DFT results

Task: estimate the PET-MAD result for Os2B3 (space group P63/mmc, hexagonal) (temperature: 1600).
Answer: max(α_a, α_b, α_c) − min(α_a, α_b, α_c) for 300–1600 K (MD, universal ML potential) 4.4 ×10⁻⁶ K⁻¹

Task: estimate the PET-MAD result for CoRuP2 (space group P21/m, monoclinic) (temperature: 1600).
Answer: max(α_a, α_b, α_c) − min(α_a, α_b, α_c) for 300–1600 K (MD, universal ML potential) 2.1 ×10⁻⁶ K⁻¹

Q: What does PET-OMat give for Al13O20 (space group C2/m) (temperature: 1600)?
A: The max(α_a, α_b, α_c) − min(α_a, α_b, α_c) for 300–1600 K (MD, universal ML potential) is 4.7 ×10⁻⁶ K⁻¹.

Q: What does PET-OMat give for Mg7Fe2O9 (space group Fm-3m, cubic) (temperature: 1600)?
A: The max(α_a, α_b, α_c) − min(α_a, α_b, α_c) for 300–1600 K (MD, universal ML potential) is 0.0 ×10⁻⁶ K⁻¹.

Task: estimate the PET-MAD result for Lu2Sc4WN8 (space group Cm, monoclinic) (temperature: 1600).
Answer: max(α_a, α_b, α_c) − min(α_a, α_b, α_c) for 300–1600 K (MD, universal ML potential) 0.6 ×10⁻⁶ K⁻¹